Relaxed structures from a DFT study of an ordered monolayer of the aminosilane C6H17NSi (O-H* + R-SiMe2(NMe2) → O-SiMe2R* + HNMe2, R = ethyl) on 4H-SiC(0001), with one OH on each top Si atom

They can include metastable forms, forms that only their symmetry keeps from distorting, and reference structures, such as a clean host or a free molecule. Many lattices were held, and may come from another functional. Learned potentials proposed many of the starting structures, and made any amorphous part.

A slab (20 C, 18 H, 4 O and 17 Si atoms), relaxed in rev-vdW-DF2 with the first 12 atoms held:
59
Lattice="-5.3259 3.0749 0 0 -6.1498 0 0 0 36" pbc="T T F"
H 0 -3.075 1
H -2.663 -1.537 1
H 0 0 1
H -2.663 1.538 1
C 0 -3.075 2.098
C -2.663 -1.537 2.098
C 0 0 2.098
C -2.663 1.537 2.098
Si -1.775 -3.075 2.729
Si -4.438 -1.537 2.729
Si -1.775 0 2.729
Si -4.438 1.537 2.729
C -1.776 -3.075 4.627
C -4.44 -1.537 4.623
C -1.775 0 4.627
C -4.437 1.537 4.623
Si -2.666 -1.538 5.257
Si -5.324 0.002 5.259
Si -2.664 1.537 5.261
Si -5.323 3.074 5.258
C -2.669 -1.538 7.147
C -5.32 3.072 7.148
C -5.325 0.005 7.15
C -2.664 1.535 7.156
Si -0.882 -4.614 7.774
Si -3.544 -3.074 7.8
Si -0.9 -1.533 7.785
Si -3.55 -0.006 7.799
C -0.878 -4.617 9.662
C -3.537 -3.079 9.715
C -0.912 -1.527 9.674
C -3.556 -0.011 9.713
Si -0.025 -3.067 10.265
Si -2.649 1.518 10.287
Si -5.32 3.069 10.278
Si -2.67 -1.538 10.391
O -0.184 -3.07 11.92
O -5.282 3.02 11.945
O -2.657 -1.545 12.046
O -2.564 1.404 11.951
H -2.1 -3.971 12.339
H -0.011 -2.179 12.3
H -0.795 0.273 12.337
Si -2.745 -1.5 13.722
H -5.147 -1.065 13.952
H -4.213 0.422 14.028
H -3.534 -3.858 14.06
H -0.291 -1.091 14.253
H -1.219 0.428 14.346
H -1.777 -3.731 14.365
C -4.252 -0.612 14.399
C -2.745 -3.219 14.469
C -1.263 -0.657 14.519
H -2.921 -3.104 15.552
H -1.389 -0.795 15.608
C -4.361 -0.603 15.931
H -4.46 -1.621 16.342
H -5.25 -0.037 16.256
H -3.487 -0.132 16.407

A slab (20 C, 18 H, 4 O and 17 Si atoms), relaxed in rev-vdW-DF2 with the first 12 atoms held:
59
Lattice="-5.3259 3.0749 0 0 -6.1498 0 0 0 36" pbc="T T F"
H 0 -3.075 1
H -2.663 -1.537 1
H 0 0 1
H -2.663 1.538 1
C 0 -3.075 2.098
C -2.663 -1.537 2.098
C 0 0 2.098
C -2.663 1.537 2.098
Si -1.775 -3.075 2.729
Si -4.438 -1.537 2.729
Si -1.775 0 2.729
Si -4.438 1.537 2.729
C -1.776 -3.075 4.624
C -4.437 -1.539 4.625
C -1.775 0.001 4.623
C -4.439 1.537 4.626
Si -0.001 -3.077 5.256
Si -2.661 -1.536 5.258
Si -0.002 0 5.261
Si -2.663 1.537 5.26
C -0.002 -3.081 7.143
C -2.657 -1.533 7.148
C -0.003 0 7.155
C -2.665 1.537 7.154
Si -0.89 -4.609 7.799
Si -3.549 -3.067 7.779
Si -0.879 -1.549 7.79
Si -3.56 -0.002 7.791
C -0.893 -4.61 9.711
C -3.542 -3.052 9.67
C -0.865 -1.555 9.693
C -3.565 0.001 9.687
Si -2.678 -4.603 10.286
Si -5.312 -3.075 10.27
Si -2.638 -1.517 10.276
Si -5.323 -0.015 10.389
O -2.728 -4.57 11.938
O -5.194 -3.113 11.936
O -2.471 -1.433 11.936
O -5.261 -0.054 12.05
H -3.514 -4.071 12.261
H -0.698 -0.379 12.343
H -3.233 -1.013 12.385
Si -0.083 -3.188 13.726
H -1.656 -5.106 14.019
H -3.779 -2.003 14.111
H -4.609 2.214 14.126
H -1.043 -0.964 14.164
H -2.497 -3.567 14.293
C -1.551 -4.101 14.438
H -2.987 -0.425 14.409
C -0.121 -1.467 14.496
C -3.928 -0.985 14.493
H -1.373 -4.191 15.525
H -4.149 -1.076 15.571
C -0.093 -1.473 16.033
H -0.17 -0.446 16.428
H -4.481 1.173 16.42
H -0.929 -2.05 16.46

A slab (20 C, 18 H, 4 O and 17 Si atoms), relaxed in rev-vdW-DF2 with the first 12 atoms held:
59
Lattice="-5.3259 3.0749 0 0 -6.1498 0 0 0 36" pbc="T T F"
H 0 -3.075 1
H -2.663 -1.537 1
H 0 0 1
H -2.663 1.538 1
C 0 -3.075 2.098
C -2.663 -1.537 2.098
C 0 0 2.098
C -2.663 1.537 2.098
Si -1.775 -3.075 2.729
Si -4.438 -1.537 2.729
Si -1.775 0 2.729
Si -4.438 1.537 2.729
C -1.775 -3.075 4.627
C -4.44 -1.538 4.624
C -1.776 0 4.627
C -4.437 1.538 4.623
Si -2.666 -1.538 5.258
Si -5.323 0.002 5.258
Si -2.664 1.538 5.261
Si -5.325 3.072 5.258
C -2.67 -1.538 7.147
C -5.32 0.004 7.149
C -5.325 3.068 7.149
C -2.663 -4.611 7.157
Si -0.88 -4.612 7.773
Si -3.55 -3.071 7.799
Si -0.901 -1.541 7.786
Si -3.545 -0.003 7.801
C -0.872 -4.613 9.658
C -3.552 -3.072 9.712
C -0.916 -1.544 9.677
C -3.544 -0.002 9.719
Si -2.643 -4.61 10.28
Si -0.008 -3.071 10.276
Si -0.012 -0.015 10.27
Si -2.676 -1.54 10.398
O -2.522 -4.64 11.942
O -0.105 -3.097 11.944
O -0.052 -0.096 11.933
O -2.674 -1.56 12.053
H -1.951 -3.904 12.267
H -0.033 -2.19 12.322
H -0.87 0.313 12.295
Si -2.803 -1.523 13.735
H -3.627 0.792 13.915
H -4.306 -3.471 14.05
H -5.218 -1.951 14.219
H -1.156 -3.391 14.251
H -1.911 0.728 14.256
C -4.265 -2.448 14.434
H -0.372 -1.797 14.381
C -1.312 -2.344 14.539
C -2.865 0.215 14.453
H -4.138 -2.488 15.53
H -1.505 -2.334 15.626
C -3.14 0.243 15.966
H -4.128 -0.18 16.209
H -3.127 1.28 16.344
H -2.384 -0.32 16.536

A slab (24 C, 20 H, 5 O and 21 Si atoms), relaxed in rev-vdW-DF2 with the first 15 atoms held:
70
Lattice="-5.3259 -6.1498 0 2.663 -4.6124 0 0 0 36" pbc="T T F"
H -2.663 -7.687 1
H 0 -6.149 1
H -2.663 -4.612 1
H 0 -3.075 1
H 0 0 1
C -2.663 -7.687 2.098
C 0 -6.15 2.098
C -2.663 -4.612 2.098
C 0 -3.075 2.098
C 0 0 2.098
Si -1.775 -9.225 2.729
Si -1.775 -6.15 2.729
Si 0.888 -4.612 2.729
Si -1.775 -3.075 2.729
Si 0.888 -1.538 2.729
C -1.776 -9.224 4.624
C -4.438 -7.686 4.625
C -1.776 -6.149 4.625
C 0.889 -4.614 4.625
C -1.775 -3.077 4.625
Si -2.663 -7.686 5.259
Si 0 -6.152 5.257
Si -5.325 -6.148 5.262
Si -2.665 -4.613 5.262
Si 0.002 -3.075 5.257
C -2.662 -7.686 7.148
C -0.002 -6.153 7.146
C 0.004 -3.075 7.145
C -2.661 -10.758 7.155
C -2.668 -4.614 7.156
Si -3.548 -9.215 7.797
Si -0.894 -7.686 7.798
Si -3.548 -6.159 7.802
Si -0.887 -4.612 7.778
Si -0.887 -1.538 7.778
C -3.544 -9.208 9.701
C -0.892 -7.683 9.704
C -3.543 -6.162 9.711
C -0.882 -4.611 9.67
C -0.881 -1.535 9.669
Si -2.661 -10.755 10.284
Si 0.017 -6.143 10.284
Si -2.65 -4.613 10.28
Si 0.004 -3.07 10.284
Si -2.651 -7.686 10.397
O -2.615 -10.675 11.946
O 0.194 -6.115 11.943
O -2.541 -4.655 11.941
O 0.066 -3.098 11.945
O -2.573 -7.677 12.051
H 1.826 -4.321 12.326
H -0.606 -5.831 12.43
H -3.381 -4.937 12.362
H -0.764 -2.808 12.383
Si -2.609 -7.689 13.729
H 0.201 -1.218 13.83
H -1.671 -5.278 13.941
H -4.521 -5.454 14.035
H -3.251 -4.269 14.376
H 0.727 -2.801 14.439
C 0.973 -1.726 14.416
C -1.654 -9.104 14.517
H -0.554 -6.553 14.496
C -1.613 -6.245 14.453
H -4.383 -7.507 15.454
H -1.939 -6.08 15.493
C -1.934 -9.222 16.025
H -2.97 -9.537 16.225
H -3.934 -5.356 16.494
H -1.768 -8.269 16.554

A slab (20 C, 10 H, 5 O and 20 Si atoms), relaxed in rev-vdW-DF2 with the first 15 atoms held:
55
Lattice="-5.3259 -6.1498 0 2.663 -4.6124 0 0 0 36" pbc="T T F"
H -2.663 -7.687 1
H 0 -6.15 1
H -2.663 -4.612 1
H 0 -3.075 1
H 0 0 1
C -2.663 -7.687 2.098
C 0 -6.15 2.098
C -2.663 -4.612 2.098
C 0 -3.075 2.098
C 0 0 2.098
Si -1.775 -9.225 2.729
Si -1.775 -6.15 2.729
Si 0.888 -4.612 2.729
Si -1.775 -3.075 2.729
Si 0.888 -1.538 2.729
C -1.775 -9.225 4.624
C -1.775 -6.15 4.625
C 0.888 -4.613 4.624
C -1.775 -3.075 4.625
C 0.888 -1.537 4.624
Si -2.663 -7.687 5.259
Si 0 -6.15 5.259
Si -2.663 -4.612 5.259
Si 0 -3.075 5.259
Si 0 0 5.259
C -2.663 -7.687 7.15
C 0 -6.15 7.149
C -2.663 -4.612 7.15
C 0 -3.075 7.149
C 0 0 7.15
Si -0.888 -7.687 7.789
Si -3.551 -6.15 7.79
Si -0.888 -4.612 7.789
Si 1.775 -3.075 7.79
Si -0.888 -1.537 7.79
C -3.543 -9.223 9.689
C -0.88 -7.686 9.689
C -3.543 -6.148 9.69
C -0.88 -4.61 9.689
C -0.88 -1.536 9.69
Si -2.647 -7.686 10.303
Si -5.311 -6.149 10.304
Si 0.015 -6.149 10.303
Si -2.648 -4.61 10.303
Si 0.015 -3.074 10.303
O -2.522 -7.684 11.968
O -5.192 -6.148 11.969
O 0.135 -6.149 11.968
O -2.525 -4.607 11.969
O 0.135 -3.076 11.968
H -3.391 -7.688 12.423
H -0.736 -6.158 12.42
H -3.395 -4.602 12.422
H 1.925 -4.622 12.419
H -0.736 -3.09 12.419

A slab (24 C, 20 H, 5 O and 21 Si atoms), relaxed in rev-vdW-DF2 with the first 15 atoms held:
70
Lattice="-5.3259 -6.1498 0 2.663 -4.6124 0 0 0 36" pbc="T T F"
H -2.663 -7.687 1
H 0 -6.149 1
H -2.663 -4.612 1
H 0 -3.075 1
H 0 0 1
C -2.663 -7.687 2.098
C 0 -6.15 2.098
C -2.663 -4.612 2.098
C 0 -3.075 2.098
C 0 0 2.098
Si -1.775 -9.225 2.729
Si -1.775 -6.15 2.729
Si 0.888 -4.612 2.729
Si -1.775 -3.075 2.729
Si 0.888 -1.538 2.729
C -1.774 -9.227 4.625
C -1.774 -6.152 4.625
C 0.887 -4.611 4.624
C -1.774 -3.073 4.626
C 0.886 -1.537 4.625
Si -2.664 -7.691 5.255
Si 0.002 -6.147 5.262
Si -2.659 -4.613 5.256
Si 2.66 -4.612 5.262
Si 0 -3.074 5.262
C -2.666 -7.693 7.143
C -2.656 -4.613 7.142
C 0.003 -6.145 7.156
C 2.658 -4.613 7.155
C 0.001 -3.075 7.156
Si -0.888 -7.689 7.771
Si -3.549 -6.15 7.769
Si -0.884 -4.605 7.806
Si 1.77 -3.076 7.804
Si -0.884 -1.545 7.803
C -0.882 -7.692 9.652
C -3.543 -6.15 9.653
C -0.88 -4.603 9.719
C 1.773 -3.075 9.721
C -0.879 -1.549 9.712
Si -2.642 -7.675 10.27
Si -5.304 -6.159 10.274
Si 0.003 -6.162 10.288
Si -2.664 -4.613 10.287
Si 0.005 -3.077 10.408
O -2.476 -7.587 11.938
O -5.117 -6.224 11.939
O 0.056 -6.212 11.944
O -2.673 -4.629 11.943
O 0.07 -3.074 12.056
H -0.782 -6.581 12.31
H -3.568 -4.596 12.339
H -3.274 -7.209 12.369
H 2.072 -4.985 12.421
Si -0.021 -3.002 13.734
H -2.798 -9.439 13.822
H -1.148 -5.221 13.775
H 0.936 -5.766 14.026
H -0.358 -8.056 14.202
C -3.593 -9.009 14.438
C -0.759 -1.442 14.442
H -0.054 -0.607 14.382
C -1.055 -4.401 14.497
H -3.356 -7.939 14.569
C -2.46 -3.992 14.974
H -3.057 -4.879 15.248
H -0.487 -4.799 15.357
H 1.773 -3.319 15.439
H -0.908 -1.639 15.519
H -2.42 -3.343 15.864

A slab (24 C, 20 H, 5 O and 21 Si atoms), relaxed in rev-vdW-DF2 with the first 15 atoms held:
70
Lattice="-5.3259 -6.1498 0 2.663 -4.6124 0 0 0 36" pbc="T T F"
H -2.663 -7.687 1
H 0 -6.149 1
H -2.663 -4.612 1
H 0 -3.075 1
H 0 0 1
C -2.663 -7.687 2.098
C 0 -6.15 2.098
C -2.663 -4.612 2.098
C 0 -3.075 2.098
C 0 0 2.098
Si -1.775 -9.225 2.729
Si -1.775 -6.15 2.729
Si 0.888 -4.612 2.729
Si -1.775 -3.075 2.729
Si 0.888 -1.538 2.729
C -1.774 -9.227 4.624
C -1.775 -6.148 4.625
C 0.886 -4.612 4.625
C -1.776 -3.074 4.624
C 0.889 -1.54 4.624
Si -2.659 -7.689 5.254
Si 0 -6.149 5.262
Si -2.661 -4.61 5.262
Si -0.003 -3.075 5.261
Si -0.002 -0.004 5.255
C -2.656 -7.688 7.14
C -0.004 -0.006 7.143
C 0.001 -6.15 7.155
C -2.661 -4.607 7.155
C -0.005 -3.076 7.154
Si -3.549 -9.224 7.77
Si -0.885 -7.68 7.804
Si -3.55 -6.153 7.768
Si -0.884 -4.62 7.803
Si -0.894 -1.539 7.803
C -3.546 -6.155 9.648
C -3.544 -9.223 9.655
C -0.882 -7.677 9.716
C -0.879 -4.625 9.711
C -0.89 -1.539 9.719
Si -2.665 -7.684 10.29
Si -5.306 -6.138 10.262
Si -2.661 -4.622 10.281
Si 0.022 -3.085 10.279
Si 0.007 -6.153 10.409
O -2.672 -7.691 11.948
O -5.136 -6.053 11.931
O -2.622 -4.662 11.936
O 0.195 -3.159 11.944
O 0.086 -6.143 12.058
H -3.548 -7.508 12.348
H -3.485 -4.97 12.3
H 2.059 -4.125 12.36
H -0.604 -3.483 12.411
Si -0.018 -6.08 13.735
H -0.177 -1.673 13.773
H -1.073 -8.422 13.975
H -1.85 -4.394 14.015
H 2.031 -3.738 14.299
C -0.862 -4.578 14.44
H -0.253 -3.673 14.384
C -1.075 -7.453 14.479
H -2.117 -7.094 14.491
C -0.931 -1.327 14.496
C 2.141 -4.554 15.032
H -4.79 -6.094 15.347
H -0.898 -2.032 15.343
H -0.759 -7.601 15.527
H -0.998 -4.795 15.517
H 1.539 -4.264 15.908

A slab (20 C, 10 H, 5 O and 20 Si atoms), relaxed in rev-vdW-DF2 with the first 15 atoms held:
55
Lattice="-5.3259 -6.1498 0 2.663 -4.6124 0 0 0 36" pbc="T T F"
H -2.663 -7.687 1
H 0 -6.149 1
H -2.663 -4.612 1
H 0 -3.075 1
H 0 0 1
C -2.663 -7.687 2.098
C 0 -6.15 2.098
C -2.663 -4.612 2.098
C 0 -3.075 2.098
C 0 0 2.098
Si -1.775 -9.225 2.729
Si -1.775 -6.15 2.729
Si 0.888 -4.612 2.729
Si -1.775 -3.075 2.729
Si 0.888 -1.538 2.729
C -1.775 -9.225 4.625
C -1.775 -6.15 4.625
C 0.887 -4.612 4.625
C -1.776 -3.075 4.625
C 0.888 -1.538 4.625
Si -2.663 -7.688 5.259
Si 0 -6.15 5.259
Si -2.663 -4.612 5.26
Si -0.001 -3.075 5.259
Si 0 0 5.259
C -2.664 -7.687 7.15
C -0.001 -3.075 7.149
C -0.001 0 7.149
C -0.001 -6.149 7.151
C -2.663 -4.612 7.151
Si -0.888 -7.687 7.791
Si -3.551 -6.15 7.79
Si -0.888 -4.612 7.792
Si 1.774 -3.075 7.788
Si -0.888 -1.537 7.789
C -3.545 -9.224 9.685
C -0.882 -7.687 9.692
C -3.545 -6.15 9.689
C -0.881 -4.61 9.694
C -0.882 -1.535 9.689
Si -2.65 -7.688 10.304
Si -5.313 -6.147 10.302
Si 0.014 -6.15 10.305
Si -2.65 -4.614 10.308
Si 0.015 -3.071 10.301
O -2.539 -7.699 11.968
O 0.142 -6.152 11.97
O -5.199 -6.133 11.968
O -2.532 -4.631 11.971
O 0.145 -3.049 11.968
H -3.41 -7.776 12.412
H -0.725 -6.149 12.428
H -3.402 -4.7 12.42
H 1.919 -4.561 12.418
H -0.719 -2.964 12.425

A slab (28 C, 22 H, 6 O and 25 Si atoms), relaxed in rev-vdW-DF2 with the first 18 atoms held:
81
Lattice="-5.3259 6.1498 0 -5.3259 -3.0749 0 0 0 36" pbc="T T F"
H -2.663 -1.537 1
H -5.326 0 1
H 0 0 1
H -7.989 1.538 1
H -2.663 1.538 1
H -5.326 3.075 1
C -2.663 -1.538 2.098
C -5.326 0 2.098
C 0 0 2.098
C -7.989 1.537 2.098
C -2.663 1.537 2.098
C -5.326 3.075 2.098
Si -4.438 -1.538 2.729
Si -7.101 0 2.729
Si -1.775 0 2.729
Si -4.438 1.537 2.729
Si -7.101 3.075 2.729
Si -4.438 4.612 2.729
C -4.439 -1.535 4.623
C -7.1 -0.003 4.627
C -1.775 -0.002 4.623
C -4.437 1.537 4.625
C -7.102 3.075 4.625
C -4.438 4.611 4.627
Si -5.326 -3.072 5.254
Si -2.666 -1.537 5.258
Si -5.325 0.003 5.263
Si -7.986 1.536 5.26
Si -2.662 1.533 5.262
Si -5.328 3.072 5.259
C -5.325 -3.068 7.141
C -2.667 -1.538 7.149
C -5.324 0.006 7.157
C -7.984 1.532 7.151
C -2.661 1.529 7.155
C -5.329 3.072 7.151
Si -6.208 -1.528 7.795
Si -3.555 -0.005 7.807
Si -6.213 1.535 7.811
Si -8.877 3.067 7.78
Si -3.55 3.069 7.779
Si -6.213 4.62 7.769
C -6.205 -1.516 9.692
C -3.553 -0.017 9.725
C -6.208 1.541 9.736
C -8.874 3.059 9.677
C -3.546 3.061 9.666
C -6.206 4.631 9.652
Si -5.318 -3.057 10.28
Si -7.992 1.518 10.311
Si -2.659 1.527 10.289
Si -5.312 3.102 10.277
Si -7.965 4.585 10.274
Si -5.322 0.007 10.402
O -5.208 3.268 11.93
O -7.774 4.445 11.928
O -5.221 -2.996 11.953
O -5.35 -0.002 12.048
O -8.035 1.412 11.982
O -2.647 1.468 11.953
H -8.965 1.232 12.28
H -6.045 3.638 12.304
H -0.735 0.39 12.359
H -2.495 2.348 12.36
H -8.556 4.069 12.386
Si -5.313 0.118 13.721
H -2.886 -0.373 13.854
H -6.431 2.304 14.081
H -4.659 2.524 14.168
H -3.856 -1.798 14.255
H -1.485 1.198 14.274
H -2.407 2.725 14.345
C -3.766 -0.706 14.422
C -5.486 1.849 14.418
C -6.746 -0.808 14.523
H -5.536 1.746 15.516
H -6.57 -0.741 15.611
C -3.552 -0.456 15.924
H -3.399 0.613 16.136
H -2.664 -0.995 16.293
H -4.411 -0.795 16.526

A slab (28 C, 22 H, 6 O and 25 Si atoms), relaxed in rev-vdW-DF2 with the first 18 atoms held:
81
Lattice="-5.3259 6.1498 0 -5.3259 -3.0749 0 0 0 36" pbc="T T F"
H -2.663 -1.537 1
H -5.326 0 1
H 0 0 1
H -7.989 1.538 1
H -2.663 1.538 1
H -5.326 3.075 1
C -2.663 -1.538 2.098
C -5.326 0 2.098
C 0 0 2.098
C -7.989 1.537 2.098
C -2.663 1.537 2.098
C -5.326 3.075 2.098
Si -4.438 -1.538 2.729
Si -7.101 0 2.729
Si -1.775 0 2.729
Si -4.438 1.537 2.729
Si -7.101 3.075 2.729
Si -4.438 4.612 2.729
C -4.437 -1.541 4.627
C -7.101 0.001 4.624
C -1.776 -0.001 4.626
C -4.438 1.536 4.627
C -7.101 3.077 4.623
C -4.439 4.612 4.623
Si -5.325 -0.005 5.257
Si -7.989 1.542 5.254
Si -2.662 1.538 5.26
Si -5.327 3.077 5.258
Si -7.987 4.612 5.265
Si -5.327 6.146 5.261
C -5.325 -0.011 7.147
C -7.989 1.547 7.14
C -5.326 3.076 7.15
C -2.662 -1.537 7.164
C -2.66 1.54 7.152
C -5.328 6.141 7.153
Si -6.209 -1.551 7.798
Si -3.552 0.005 7.79
Si -6.213 1.529 7.77
Si -8.885 3.077 7.8
Si -3.546 3.087 7.775
Si -6.211 4.61 7.811
C -6.204 -1.564 9.702
C -3.548 0.018 9.692
C -6.207 1.519 9.655
C -8.892 3.086 9.702
C -3.538 3.105 9.665
C -6.209 4.6 9.734
Si -2.667 -1.525 10.308
Si -5.322 -0.016 10.291
Si -7.97 1.566 10.285
Si -2.654 1.568 10.277
Si -5.304 3.042 10.276
Si -5.328 6.132 10.404
O -2.582 1.715 11.929
O -5.156 2.854 11.924
O -2.674 -1.516 11.973
O -5.266 -0.082 11.967
O -7.835 1.675 11.958
O -10.614 3.039 12.057
H -3.467 -1.06 12.339
H -6.111 -0.443 12.331
H -3.418 2.095 12.297
H -5.893 2.321 12.302
H -8.264 2.488 12.308
Si -0.144 -0.079 13.737
H -6.24 3.728 13.824
H -3.603 3.604 13.879
H -2.578 0.519 14.101
H -6.881 -1.11 14.252
H -8.327 3.378 14.305
H -3.938 -1.258 14.387
C -1.599 0.881 14.437
C -5.589 4.335 14.466
C -9.307 3.804 14.559
C -4.262 3.619 14.759
H -4.424 2.575 15.076
H -6.149 4.471 15.411
H -1.536 0.736 15.531
H -9.448 3.661 15.645
H -3.71 4.122 15.569

A slab (28 C, 22 H, 6 O and 25 Si atoms), relaxed in rev-vdW-DF2 with the first 18 atoms held:
81
Lattice="-5.3259 6.1498 0 -5.3259 -3.0749 0 0 0 36" pbc="T T F"
H -2.663 -1.537 1
H -5.326 0 1
H 0 0 1
H -7.989 1.538 1
H -2.663 1.538 1
H -5.326 3.075 1
C -2.663 -1.538 2.098
C -5.326 0 2.098
C 0 0 2.098
C -7.989 1.537 2.098
C -2.663 1.537 2.098
C -5.326 3.075 2.098
Si -4.438 -1.538 2.729
Si -7.101 0 2.729
Si -1.775 0 2.729
Si -4.438 1.537 2.729
Si -7.101 3.075 2.729
Si -4.438 4.612 2.729
C -4.439 -1.536 4.624
C -7.099 -0.003 4.627
C -1.775 -0.001 4.623
C -4.437 1.537 4.625
C -7.103 3.074 4.625
C -4.438 4.61 4.627
Si -2.665 -1.535 5.257
Si -5.324 0.002 5.263
Si 0 0.001 5.256
Si -7.986 1.535 5.26
Si -2.662 1.533 5.262
Si -5.329 3.072 5.259
C -5.326 -3.072 7.144
C -2.666 -1.535 7.148
C -5.321 0.005 7.157
C -7.985 1.531 7.151
C -2.66 1.531 7.156
C -5.333 3.07 7.15
Si -6.205 -1.528 7.792
Si -3.553 -0.003 7.811
Si -6.213 1.531 7.811
Si -8.874 3.071 7.773
Si -3.557 3.068 7.778
Si -6.216 4.615 7.777
C -6.198 -1.518 9.688
C -3.549 -0.007 9.732
C -6.213 1.531 9.734
C -8.869 3.069 9.663
C -3.561 3.061 9.664
C -6.21 4.621 9.67
Si -5.313 -3.063 10.258
Si -8.003 1.521 10.283
Si -2.65 1.54 10.287
Si -5.324 3.085 10.303
Si -7.972 4.595 10.294
Si -5.319 0.004 10.411
O -8.057 1.434 11.947
O -2.594 1.555 11.945
O -10.484 3.108 11.921
O -5.261 3.196 11.971
O -7.837 4.485 11.965
O -5.325 -0.005 12.058
H -8.984 1.385 12.28
H -2.573 2.472 12.3
H -6.099 3.58 12.323
H -0.634 0.333 12.4
H -8.636 4.077 12.369
Si -5.325 0.109 13.735
H -1.074 0.958 14.048
H -6.718 2.182 13.987
H -2.872 0.179 14.081
H -3.561 1.819 14.248
H -4.644 -2.235 14.257
H -7.695 0.752 14.389
C -5.527 -1.615 14.496
C -3.729 0.754 14.454
C -6.687 1.189 14.453
H -3.787 0.625 15.549
H -6.447 1.318 15.523
C -5.732 -1.595 16.02
H -6.63 -1.025 16.301
H -0.53 0.459 16.416
H -4.873 -1.145 16.543

A slab (24 C, 12 H, 6 O and 24 Si atoms), relaxed in rev-vdW-DF2 with the first 18 atoms held:
66
Lattice="-5.3259 6.1498 0 -5.3259 -3.0749 0 0 0 36" pbc="T T F"
H -2.663 -1.537 1
H -5.326 0 1
H 0 0 1
H -7.989 1.538 1
H -2.663 1.538 1
H -5.326 3.075 1
C -2.663 -1.538 2.098
C -5.326 0 2.098
C 0 0 2.098
C -7.989 1.537 2.098
C -2.663 1.537 2.098
C -5.326 3.075 2.098
Si -4.438 -1.538 2.729
Si -7.101 0 2.729
Si -1.775 0 2.729
Si -4.438 1.537 2.729
Si -7.101 3.075 2.729
Si -4.438 4.612 2.729
C -4.438 -1.537 4.625
C -7.1 0 4.625
C -1.775 -0.001 4.625
C -4.437 1.538 4.625
C -7.102 3.074 4.625
C -4.439 4.611 4.625
Si -2.663 -1.538 5.26
Si -5.324 0.001 5.26
Si 0 0 5.258
Si -7.99 1.536 5.259
Si -2.662 1.537 5.259
Si -5.327 3.074 5.259
C 0 0 7.148
C -7.991 1.533 7.15
C -5.329 3.073 7.15
C -2.663 -1.539 7.151
C -5.322 0.002 7.151
C -2.66 1.537 7.151
Si -6.209 -1.534 7.789
Si -3.546 0.001 7.795
Si -6.217 1.536 7.791
Si -8.877 3.072 7.788
Si -3.554 3.07 7.79
Si -6.213 4.613 7.788
C -6.205 -1.529 9.687
C -3.542 0.001 9.699
C -6.22 1.537 9.691
C -8.872 3.073 9.688
C -3.556 3.067 9.688
C -6.208 4.618 9.688
Si -5.315 -3.064 10.296
Si -5.321 0.005 10.314
Si -7.993 1.528 10.306
Si -2.654 1.537 10.311
Si -5.328 3.074 10.303
Si -7.976 4.61 10.301
O -5.345 -0.021 11.978
O -7.965 1.476 11.976
O -2.632 1.5 11.98
O -10.516 3.115 11.964
O -5.299 3.06 11.975
O -7.83 4.585 11.966
H -3.36 -1.571 12.443
H -0.709 0.264 12.414
H -5.169 0.859 12.381
H -8.846 1.641 12.378
H -2.418 2.377 12.372
H -6.141 3.389 12.364
